Calculated properties

protonolysis reaction Al(CH3)2Cl(g) + CH3CH2OH(g) → Al(CH3CH2O)(CH3)2(g) + HCl(g)
functional: ωB97M-V//ωB97X-D3(BJ)
ΔHr(T = 298 K): 27.5 kJ mol⁻¹
reaction Gibbs free energy (T = 100 °C, p = 1 bar): 34.2 kJ mol⁻¹
reaction Gibbs free energy (T = 200 °C, p = 1 bar): 36.6 kJ mol⁻¹
reaction Gibbs free energy (T = 300 °C, p = 1 bar): 39.0 kJ mol⁻¹
reaction Gibbs free energy (T = 400 °C, p = 1 bar): 41.4 kJ mol⁻¹

ligand-exchange pathway from RhCl3 + GeH4 to RhHCl2 + GeH3Cl in the gas phase
functional: r2SCAN-D4//ωB97X-D3(BJ)
remark: not checked against measurements; a ground state's spin is unsure
ΔHr(T = 298 K): -87.0 kJ mol⁻¹

protonolysis reaction Ti(CH3)Cl3 + (CH3)2NNH2 → Ti(CH3N(CH3)NH)Cl3 + CH4 in the gas phase
functional: PBE0-D3(BJ)//ωB97X-D3(BJ)
remark: the same calculation in ωB97M-V missed its lab check on transition metals' reaction enthalpies
ΔHr(T = 298 K): -165.3 kJ mol⁻¹

bimolecular gas-phase addition step GeH4 + WO2Cl2 → W(GeH3O)(OH)Cl2
functional: PW6B95-D3(BJ)//ωB97X-D3(BJ)
remark: not checked against measurements; strong spin-orbit coupling is left out
ΔHr(T = 298 K): 74.2 kJ mol⁻¹

ligand-exchange pathway from WH3Cl3 + BH3 to WH4Cl2 + BH2Cl in the gas phase
functional: CCSD(T)//ωB97X-D3(BJ)
remark: not checked against measurements
ΔHr(T = 298 K): 9.3 kJ mol⁻¹

the gas-phase protolysis Ta(CH3O)2Cl3 + CH3OH → Ta(CH3O)3Cl2 + HCl
functional: PBE0-D3(BJ)//ωB97X-D3(BJ)
remark: the same calculation in ωB97M-V missed its lab check on transition metals' reaction enthalpies
ΔHr(T = 298 K): -1.3 kJ mol⁻¹

the gas-phase abstraction Rh(MeCp)(chd) + F → Rh(cyclo[C(CH2)CHCHCHCH])(chd) + HF, chd: 1,3-cyclohexadiene
functional: ωB97M-V//ωB97X-D3(BJ)
remark: this method missed its lab check on transition metals' reaction enthalpies
ΔHr(T = 298 K): -176.5 kJ mol⁻¹
reaction Gibbs free energy (T = 100 °C, p = 1 bar): -183.0 kJ mol⁻¹
reaction Gibbs free energy (T = 200 °C, p = 1 bar): -185.0 kJ mol⁻¹
reaction Gibbs free energy (T = 300 °C, p = 1 bar): -187.0 kJ mol⁻¹
reaction Gibbs free energy (T = 400 °C, p = 1 bar): -189.0 kJ mol⁻¹

protonolysis reaction SiH(CH3)3(g) + CH3CH2OH(g) → Si(CH3)3(OCH2CH3)(g) + H2(g)
functional: CCSD(T)//ωB97X-D3(BJ)
ΔHr(T = 298 K): -99.1 kJ mol⁻¹

protonolysis reaction MoO2F2(g) + H2O2(g) → MoO2(OOH)F(g) + HF(g)
functional: ωB97M-V//ωB97X-D3(BJ)
remark: this method missed its lab check on transition metals' reaction enthalpies
ΔHr(T = 298 K): 13.1 kJ mol⁻¹
reaction Gibbs free energy (T = 100 °C, p = 1 bar): 19.7 kJ mol⁻¹
reaction Gibbs free energy (T = 200 °C, p = 1 bar): 21.2 kJ mol⁻¹
reaction Gibbs free energy (T = 300 °C, p = 1 bar): 22.7 kJ mol⁻¹
reaction Gibbs free energy (T = 400 °C, p = 1 bar): 23.9 kJ mol⁻¹

the gas-phase addition Ta((CH3)3CN)(N(CH3)2)3 + SiH2Cl2 → Ta(SiH2ClNC(CH3)3)(N(CH3)2)3Cl
functional: PBE0-D3(BJ)//ωB97X-D3(BJ)
remark: not checked against measurements
ΔHr(T = 298 K): -106.6 kJ mol⁻¹

ligand-exchange pathway from Si(CH3)(OCH3)3 + Al(CH3)3 to Si(CH3)2(OCH3)2 + Al(CH3O)(CH3)2 in the gas phase
functional: ωB97M-V//ωB97X-D3(BJ)
remark: not checked against measurements
ΔHr(T = 298 K): -29.5 kJ mol⁻¹
reaction Gibbs free energy (T = 100 °C, p = 1 bar): -29.8 kJ mol⁻¹
reaction Gibbs free energy (T = 200 °C, p = 1 bar): -30.6 kJ mol⁻¹
reaction Gibbs free energy (T = 300 °C, p = 1 bar): -31.5 kJ mol⁻¹
reaction Gibbs free energy (T = 400 °C, p = 1 bar): -32.5 kJ mol⁻¹

gas-phase oxidative addition of PH3 to the acetylacetonate complex Rh(C2H4)2(acac), yielding RhH(C2H4)2(acac)(PH2), acac: acetylacetonate
functional: ωB97M-V//ωB97X-D3(BJ)
remark: this method missed its lab check on transition metals' reaction enthalpies
ΔHr(T = 298 K): 19.6 kJ mol⁻¹
reaction Gibbs free energy (T = 100 °C, p = 1 bar): 71.1 kJ mol⁻¹
reaction Gibbs free energy (T = 200 °C, p = 1 bar): 84.9 kJ mol⁻¹
reaction Gibbs free energy (T = 300 °C, p = 1 bar): 98.5 kJ mol⁻¹
reaction Gibbs free energy (T = 400 °C, p = 1 bar): 111.8 kJ mol⁻¹

the gas-phase oxidative addition RuCl4 + HI → RuHCl4I
functional: PBE0-D3(BJ)//ωB97X-D3(BJ) (ωB97X-V for some structures)
remark: the same calculation in ωB97M-V missed its lab check on transition metals' reaction enthalpies; a ground state's spin is unsure; spin-contaminated; a species has a lower, rearranged form
ΔHr(T = 298 K): 74.9 kJ mol⁻¹

gas-phase exchange SiH2(CH3)(N(CH3)2) + SiH4 = SiH3N(CH3)2 + SiH3CH3
functional: CCSD(T)//ωB97X-D3(BJ)
remark: not checked against measurements
ΔHr(T = 298 K): 6.5 kJ mol⁻¹

the gas-phase protolysis Ti(N(CH3)2)3Cp + N2H4 → Ti(N(CH3)2)2(NH2NH)Cp + HN(CH3)2
functional: PBE0-D3(BJ)//ωB97X-D3(BJ)
remark: the same calculation in ωB97M-V missed its lab check on transition metals' reaction enthalpies
ΔHr(T = 298 K): -7.8 kJ mol⁻¹

reaction Cu(acac) + HCl → CuH(acac)Cl in the gas phase, acac: acetylacetonate
functional: PW6B95-D3(BJ)//ωB97X-D3(BJ)
remark: the same calculation in ωB97M-V missed its lab check on transition metals' reaction enthalpies; a species has a lower, rearranged form; a species is a high-lying triplet, not what would really form
ΔHr(T = 298 K): 117.5 kJ mol⁻¹

the gas-phase reaction Hf(CH3O)(MeCp)2(CH3) + B(OH)(OSiH3)2 → Hf(OB(OSiH3)2)(CH3O)(MeCp)2 + CH4, second reactant: a molecular model of boron's hydroxyl; surface modeled: silica
functional: r2SCAN-D4//ωB97X-D3(BJ)
remark: not checked against measurements
ΔHr(T = 298 K): -185.5 kJ mol⁻¹

protonolysis reaction TaH2Cl3(g) + H2(g) → TaH3Cl2(g) + HCl(g)
functional: PW6B95-D3(BJ)//ωB97X-D3(BJ)
remark: the same calculation in ωB97M-V missed its lab check on transition metals' reaction enthalpies
ΔHr(T = 298 K): 144.9 kJ mol⁻¹

protonolysis reaction Sc(OH)Br2(g) + H2O(g) → Sc(OH)2Br(g) + HBr(g)
functional: ωB97M-V//ωB97X-D3(BJ)
remark: this method missed its lab check on transition metals' reaction enthalpies
ΔHr(T = 298 K): 33.2 kJ mol⁻¹
reaction Gibbs free energy (T = 100 °C, p = 1 bar): 31.8 kJ mol⁻¹
reaction Gibbs free energy (T = 200 °C, p = 1 bar): 30.9 kJ mol⁻¹
reaction Gibbs free energy (T = 300 °C, p = 1 bar): 29.8 kJ mol⁻¹
reaction Gibbs free energy (T = 400 °C, p = 1 bar): 28.5 kJ mol⁻¹

bimolecular oxidative-addition reaction between Ru(CH2CHCHCH2)(CO)2(g) and CH3CH2I(g) producing Ru(CH2CHCHCH2)(C2H5)I(CO)2(g)
functional: ωB97M-V//ωB97X-D3(BJ)
remark: this method missed its lab check on transition metals' reaction enthalpies; the path may end in a higher isomer of the product
ΔHr(T = 298 K): -97.6 kJ mol⁻¹
reaction Gibbs free energy (T = 100 °C, p = 1 bar): -28.7 kJ mol⁻¹
reaction Gibbs free energy (T = 200 °C, p = 1 bar): -9.9 kJ mol⁻¹
reaction Gibbs free energy (T = 300 °C, p = 1 bar): 8.8 kJ mol⁻¹
reaction Gibbs free energy (T = 400 °C, p = 1 bar): 27.3 kJ mol⁻¹

protonolysis reaction W(CH3)6(g) + HCOOH(g) → W(HCOO)(CH3)5(g) + CH4(g)
functional: r2SCAN-D4//ωB97X-D3(BJ)
remark: the same calculation in ωB97M-V missed its lab check on transition metals' reaction enthalpies
ΔHr(T = 298 K): -160.2 kJ mol⁻¹

protonolysis reaction SiF2(OH)2(g) + H2O(g) → SiF(OH)3(g) + HF(g)
functional: PBE0-D3(BJ)//ωB97X-D3(BJ)
ΔHr(T = 298 K): 36.2 kJ mol⁻¹

gas-phase abstraction Ir(cod)Cp + OH → Ir(cyclo[CH2CH2CHCHCH2CHCHCH])Cp + H2O, cod: 1,5-cyclooctadiene
functional: ωB97M-V//ωB97X-D3(BJ)
remark: this method missed its lab check on transition metals' reaction enthalpies
ΔHr(T = 298 K): -105.2 kJ mol⁻¹
reaction Gibbs free energy (T = 100 °C, p = 1 bar): -111.7 kJ mol⁻¹
reaction Gibbs free energy (T = 200 °C, p = 1 bar): -113.6 kJ mol⁻¹
reaction Gibbs free energy (T = 300 °C, p = 1 bar): -115.6 kJ mol⁻¹
reaction Gibbs free energy (T = 400 °C, p = 1 bar): -117.7 kJ mol⁻¹

the gas-phase protolysis W(CH3)5Cl + HCl → W(CH3)4Cl2 + CH4
functional: CCSD(T)//ωB97X-D3(BJ)
remark: the same calculation in ωB97M-V missed its lab check on transition metals' reaction enthalpies
ΔHr(T = 298 K): -132.0 kJ mol⁻¹